First-principles data

the gas-phase dissociation SbH(tBu)2 → SbH(tBu) + tBu; B2GP-PLYP-D3(BJ)//ωB97X-D3(BJ) (remark: not checked against measurements); BDE(0 K): 2.02 eV
gas-phase dissociation Fe(chd)(CO)3 → Fe(chd)(CO)2 + CO, chd: 1,3-cyclohexadiene; r²SCAN-D4//ωB97X-D3(BJ) (remark: not checked against measurements; a ground state's spin is unsure); BDE(0 K): 2.22 eV
the gas-phase dissociation Sc(iPr)Cl2 → Sc(iPr)Cl + Cl; B2GP-PLYP-D3(BJ)//ωB97X-D3(BJ) (remark: not checked against measurements); BDE(0 K): 5.40 eV
gas-phase dissociation Ni(vtms)(CO)3 → Ni(CO)3 + SiMe3(vinyl), vtms: vinyltrimethylsilane; PBE0-D3(BJ)//ωB97X-D3(BJ) (remark: not checked against measurements); BDE(0 K): 0.80 eV
gas-phase dissociation MgCp(SMe) → MgCp + SMe; CCSD(T)//ωB97X-D3(BJ) (remark: not checked against measurements); BDE(0 K): 3.29 eV
gas-phase dissociation CrCp(OH) → CrCp + OH; B2GP-PLYP-D3(BJ)//ωB97X-D3(BJ) (remark: not checked against measurements); BDE(0 K): 4.41 eV
gas-phase dissociation La(NH2)(OiPr)2 → La(OiPr)2 + NH2; ωB97M-V//ωB97X-D3(BJ) (remark: not checked against measurements); BDE(0 K): 3.92 eV
gas-phase dissociation ScH(NEtMe)2 → Sc(NEtMe)2 + H; B2GP-PLYP-D3(BJ)//ωB97X-D3(BJ) (remark: not checked against measurements); BDE(0 K): 3.10 eV
gas-phase dissociation NbF4(OiPr) → NbF3(OiPr) + F; B2GP-PLYP-D3(BJ)//ωB97X-D3(BJ) (remark: not checked against measurements); BDE(0 K): 5.44 eV
gas-phase dissociation WCl5(OSiMe3) → WCl4(OSiMe3) + Cl; r²SCAN-D4//ωB97X-D3(BJ) (remark: not checked against measurements); BDE(0 K): 2.58 eV
gas-phase dissociation Se(NH2)(NEt2) → Se(NEt2) + NH2; CCSD(T)//ωB97X-D3(BJ) (remark: not checked against measurements); BDE(0 K): 2.20 eV
gas-phase dissociation ScCp2Br → ScCpBr + Cp; ωB97M-V//ωB97X-D3(BJ) (remark: not checked against measurements); BDE(0 K): 4.09 eV